Computed values

Calculations on the F$_{\mathrm{i}}$-As$_{\mathrm{Si}}$ complex in quartz (silicon(IV) oxide) (space group P3$_{2}$21) (charge -1, spin 1/2, about C1 symmetry, nucleus: Si with 4 O at 1.60 to 1.63 Å, 3.07 Å from the atom with the most spin) with r2SCAN on HSE06 geometries (remark: this charge is never the stable one; the isotropic part lacks core polarization) yield an A$_{iso}$(²⁹Si) of -7.86 MHz and an anisotropic part b of the silicon-29 hyperfine interaction (where A∥ = a + 2b) of -1.82 MHz.
Calculations on an H atom (neighbours Ga at 1.77 Å (which has 3 O), Ga at 1.91 Å (3 O), Zn at 1.98 Å (4 O); nearest O at 2.75 and 2.80 Å) at an O vacancy holding two H (charge +2; as one H on metal and a hydroxyl; the missing O was bonded to 2 Ga and 1 Zn; nearest metals Ga at 1.8 Å, Zn at 1.9 Å, Ga at 2.0 Å, Ga at 3.2 Å and Ga at 3.4 Å) in amorphous multicomponent oxide with In, Ga and Zn cations in a mole ratio of 1:1:4 with LAK on r2SCAN geometries (remark: such values missed their lab check, which had only other elements; a learned potential made the glass; the sign means little, as η is near 1) yield a ²H C_Q of -0.041 MHz and a quadrupolar asymmetry parameter η$_{Q}$ of 0.91.
Calculations on gaseous [La(NEt2)3]2 with PBE0-D3(BJ) yield a shortest La-N distance, centre to ligand of 2.274 Å, a longest La-N bond length, centre to ligand of 2.575 Å, an intrinsic atomic orbital (IAO) charge of the central La atom of 1.07 e, a Bader charge of the central La atom of 2.02 e and an interatomic distance between the two central atoms of 3.844 Å.
Calculations on a Ga atom (bonded to 4 O; 2.99 Å from the defect) at an O vacancy (charge +2; the missing O was bonded to 2 In and 1 Ga; nearest metals In at 2.5 Å, Ga at 3.0 Å, In at 3.0 Å, Zn at 3.1 Å and In at 3.3 Å) in amorphous InGaZnO4 of low density (5.53 g/cm³) with r2SCAN (remark: not checked against measurements; a learned potential made the glass; without the cell's charged background, about 0.2 eV higher per unit of positive charge; with the core hole its sign may differ) yield a Ga 1s binding energy shift in the initial-state approximation, relative to the Ga mean in the pristine film of 0.12 eV and an initial-state chemical shift of the Ga 1s XPS binding energy from the same atom's defect-free value of 0.20 eV.
Calculations on gaseous In(C6H14NS)2Cl (C6H14NS has SMILES CN(C)CC(C)(C)[S-]) (from the crystal with space group P212121, 4 formula units per primitive cell) with rev-vdW-DF2 yield a dipole moment of 1.58 D, a d$_{avg}$(In–Cl) of 2.438 Å, a d$_{avg}$(In–S) of 2.452 Å and a d$_{avg}$(In–N) of 2.498 Å.
With PBEsol (partly with r2SCAN force constants) + T-matrix and Boltzmann transport, we obtain for H$_{\mathrm{O}}$ in alpha-aluminum(III) oxide (space group R$\bar{3}$c) (defect charge +1, conc. 1E20 cm-3, w/o free-carrier scattering, directional avg.) (remark: the same calculation in r2SCAN missed its lab check on dopants that give free carriers; the defect's scattering is probably a little low) a lattice thermal conductivity κ$_{L}$ at 300 K for a boundary mean free path of 20 nm of 11.7 W/m·K, a lattice thermal conductivity κ$_{L}$ at 300 K for a boundary mean free path of 100 nm of 19.3 W/m·K and a lattice thermal conductivity κ$_{L}$ at 300 K for a boundary mean free path of 1000 nm of 28.3 W/m·K.
With PBE0-D3(BJ)/SMD//B3LYP-D4, we obtain for the Si-Ge bond-breaking step in wet etching of SiGe (modeled by the Si(GeH$_{3}$)$_{2}$(OH)-GeH$_{3}$ cluster) by liquid water (extra explicit H2O: 3, medium: pure water, mechanism: associative) (remark: this method missed its lab check; in ωB97M-V/SMD it lies below a neighboring minimum, so is no barrier from that side) a first transition-state free energy with respect to infinitely separated reactants (silicon–oxygen bond formation and hydrogen transfer, 25 °C) of 76.3 kJ/mol and a free energy of the H-transfer transition state TS4 relative to the isolated reactants at 25 °C of 64.4 kJ/mol.
Calculations on an O atom (neighbours Zn at 1.89 Å (which has 4 O), Zn at 1.94 Å (4 O), Zn at 1.98 Å (4 O), Zn at 2.08 Å (4 O)) in amorphous In-Zn oxide (In:Zn = 1:3) (defect-free, quenched sample 2, 1 eV broadening, energy scale calibrated to ZnO's measured peak) with r2SCAN with a full core hole (remark: not checked against measurements; a learned potential made the glass) yield a peak absorption cross section at the oxygen K edge (1st peak out of 3) of 1.18 Mb, an O K-edge XAS peak cross-section (peak 2 of 3) of 1.00 Mb and an O K-edge NEXAFS cross section at the 3rd of 3 maxima of 0.49 Mb.